Calculated properties

Within DFT-r2SCAN, MgS (space group P4) is found to have a shear modulus of 51 GPa and a Young's modulus of 124 GPa.